At the r²SCAN level, a (0 1 0)-oriented orthorhombic intermetallic Pd2Sn surface (space group Pnma) (6.5 Å film) shows a mean nearest-neighbor separation of 2.690 Å, a distance between the top and bottom atomic planes of the slab of 4.637 Å and a minimum interatomic distance of 2.666 Å.

At the WC level, a (11-20)-oriented rhombohedral manganese gold nitride Mn2AuN surface (space group R-3m) (7.2 Å film) shows a magnetic moment per atom of 1.3 μB per atom.

At the GGA-PBEsol level, Pb(Na) in rhombohedral sodium silver aluminum fluoride NaAg2AlF6 (space group R-3) (1 in 4) shows a substitution energy of 3.0 eV.

At the HSE06 level, Br(S) (next to 1 Ag, 1 Cd and 2 In) in monoclinic silver cadmium indium sulfide AgCd2InS4 (space group Cm) (1 in 16) shows a substitution energy of 1.0 eV.

According to OFR2, a neutral Se vacancy (site 6 of 6) in MgCdSe2 (space group P3m1) (48-atom cell, from the pure elements) (remark: doubtful: it includes the strain energy of another functional's geometry) has a formation energy of 4.3 eV.

At the HSE06 level, the (11-20) surface of CuSnSb (space group P3m1) (8.1 Å film) (remark: doubtful: it includes the strain energy of another functional's geometry) shows a γ_surf of 0.6 J/m2.

At the r²SCAN level, a (10-10)-oriented trigonal intermetallic AuCu2Sn3 surface (space group P-3m1) (3.6 Å film) shows a D(E) averaged from about 0.2 eV below to about 0.2 eV above EF of 0.517 states/eV per atom.

At the GGA-PBEsol level, V(C)^0 (3-fold site) in hexagonal gadolinium aluminum carbide GdAl3C3 (space group P6_3/mmc) (42-atom cell) shows a D(E) averaged from about 0.4 eV below to about 0.4 eV above EF of 0.135 states/eV per atom, a DOS spin polarization near EF of -10.22 %, a M_tot per cell of 42.88 Bohr magnetons and a maximum local spin moment of 6.940 Bohr magnetons.

At the r2SCAN+rVV10 level, trigonal CGe3Si4 (space group P3m1) shows a D(E) averaged from about 0.2 eV below to about 0.2 eV above EF of 0.104 states/eV per atom.

At the MS0 level, a (1 0 0)-oriented monoclinic intermetallic Ir8Ni3 surface (space group C2/m) (8.1 Å film) shows a D(E) averaged from about 0.2 eV below to about 0.2 eV above EF of 1.357 states/eV per atom.

At the r²SCAN level, cubic cobalt lead silicide Co11Pb4Si (space group Pm-3m) (remark: doubtful) shows an average volume per atom of 14 Å³/atom.

At the WC level, a (10-10)-oriented hexagonal yttrium tin carbide Y2SnC surface (space group P6_3/mmc) (15.5 Å film) (remark: doubtful: it includes the strain energy of another functional's geometry) shows a γ_surf of 1.5 J/m2.